DFT results

ferroelectric orthorhombic HfO2, Sr_Hf–F_O center; HSE (remark: the host may rearrange around F_O–Sr_Hf(+1)); net spin moment (charge +1): 0 μB